DFT results

compound, system, theory, remark, result
"slab model of the orthorhombic Pca21 ZrO₂ (100) surface (free-standing, 6 cation layers)", "P ∥ c, bare 1×2 slab cell, 1 Be-for-Zr substitution(s) and 1 O vacancy per 51 Å², dopants mid-film", one-shot HSE06 on r2SCAN+rVV10 orbitals and geometries, not checked against measurements; the doped film is only metastable; includes a rearrangement of a face, E_sol per Be (wurtzite BeO → monoclinic ZrO₂) 2.110 eV per Be
"substrate-free Hf₀.₅Zr₀.₅O₂ film 6 cation layers thick, cut parallel to the (101) plane of the tetragonal P42/nmc crystal", "indexed on a 3.6 × 3.6 × 5.2 Å cell, Hf and Zr in alternate planes, bare, 1 Be for Hf and 1 O vacancy per 45 Å² cell, dopants in the second cation layer", LDA on r2SCAN+rVV10 geometries, not checked against measurements; the doped film is only metastable, E_sol per Be (wurtzite BeO → monoclinic HfO₂) 1.514 eV per Be; doping-induced change in the vacuum level difference (dopant-side surface minus opposite surface) -0.82 eV